Simulation summary

* HBr on the clean rutile SnO2(110) surface, coverage 0.78 per nm², reacted: split into Br (on Sn) and H (on O), 1 Br-H bond opened: r2SCAN+rVV10 d_min(Br_ads-Sn_surf) 2.55 angstrom, d_min(H_ads-O_surf) 0.98 angstrom, shortest hydrogen bond donated by surface O-H groups, H···Br distance 2.47 angstrom